Crystal  System  Method  Remark  Result
bare RuAl(110)  surface Ru atom (bonded to 6 Al and 4 Ru, and to 3 C of the adsorbate; 0.2 Å above the adsorbate-free surface's top heavy atom) beside reacted MgCp2 (split into C5H5Mg (on Al and Ru) and C5H5 (on Ru)), coverage 1.00 per nm²  RPBE ΔSCF on r2SCAN+rVV10 geometries  its lab check passed, but had no case like this; its calibration, in a metal, may not carry over; other products may be lower  Fermi-referenced Ru 3d5/2 XPS binding energy calibrated to a single measured peak 279.32 eV
V_O in low-density a-InGaZnO4 (4.75 g/cm³)  168-atom sample no. 6  HSE06 + transition-state theory with r2SCAN prefactors  a learned potential made the glass; not checked against measurements  log₁₀(D / cm² s⁻¹) in charge state +2 at 100 °C -24.6; log₁₀(D / cm² s⁻¹) in charge state +2 at 200 °C -19.5; log₁₀(D / cm² s⁻¹) in charge state +2 at 300 °C -16.1; log₁₀(D / cm² s⁻¹) in charge state +2 at 400 °C -13.7